First-principles data

Compound	Space group	Case	Theory	Remark	Result
NiGeO3 (11-20) surface	R-3, No. 148	7.4 Å thick film	DFT-r2SCAN	-	ionization energy 6.79 eV
Al2Cu3Ag2 (001) surface	C2/m, No. 12	20.8 Å thick film	DFT-r2SCAN	-	mean distance to the nearest neighbour 2.538 Å; distance between the film's outermost nuclei 19.58 Å; shortest distance between two atoms 2.445 Å
Al9Cu2Pt4	P-1, No. 2	-	vdW-DF-cx	-	density of states within about 0.4 eV of the Fermi level 0.214 states/eV per atom
VOF2 (vanadium oxydifluoride)	Imm2, No. 44	2D form, 1-layer	LDA+U	-	ionization energy 7.86 eV
La3Ni2N3P2	I4/mmm	(100) surface, 7.5 Å film	r2SCAN+rVV10	-	surface energy 1.71 J/m2
CoRu2Mo (11-20) surface	P-6m2, No. 187	6.7 Å thick film	DFT-r2SCAN	-	work function 4.18 eV
Al3Cu2 (11-20) surface	P-3m1, No. 164	8.2 Å thick film	HISS	-	calculated band gap 0.00 eV
NiRu2Hf3	P4/mmm, No. 123	-	DFT-HSE06	-	density of states within about 0.2 eV of the Fermi level 0.550 states/eV per atom
In2AuNi2	P4/mbm, No. 127	-	DFT-r2SCAN	-	lattice constant a 6.921 Å; lattice constant c 3.341 Å; density 11.29 g/cm³; mean distance to the nearest neighbour 2.600 Å; shortest distance between two atoms 2.549 Å
Al2La8Ge (100) surface	C2/m, No. 12	8.8 Å thick film	rMS-RPBEl	doubtful: it includes the strain energy of another functional's geometry	surface energy 0.90 J/m2
Al3VZr2	R-3m, No. 166	-	PBEsol+DMFT	-	largest lasting moment of a d shell in the paramagnet 0.878 μB; largest instantaneous moment of a d shell 2.115 μB
SnGeSi10	Pmm2, No. 25	Pb at the Sn position, 1-in-4 replacement	DFT-r2SCAN	-	lattice constant a 3.923 Å; lattice constant b 3.927 Å; lattice constant c 16.73 Å; mean distance from the doped site to its 4 nearest neighbours 2.590 Å; change in volume per atom 0.309 %